SCAN predicts that trigonal SrCaO₂ (P-3m1) (ordered P-3m1 structure with 12% unlike-atom pairs) (remark: doubtful: it includes the strain energy of another functional's geometry) has an E_rel (reference: P-3m1 ordering, 25% unlike pairs) of 0.679 meV/atom.

B3PW91 gives RbAg2TlSe2 (C2/m) (remark: doubtful: it includes the strain energy of another functional's geometry) an E_rel (reference: P-3m1 ordering, 25% unlike pairs) of 13.19 meV/atom.

DFT (r2SCAN) predicts that RbTlAg2Te2 (P-3m1) (P-3m1 order with 62% unlike pairs) has an E_rel (reference: P-3m1 ordering, 25% unlike pairs) of 8.520 meV/atom.

rSCAN predicts that trigonal NbSeS (P-3m1) (ordered P-3m1 structure with 12% unlike-atom pairs) (remark: doubtful: it includes the strain energy of another functional's geometry) has an E_rel (reference: P-3m1 ordering, 25% unlike pairs) of 0.525 meV/atom.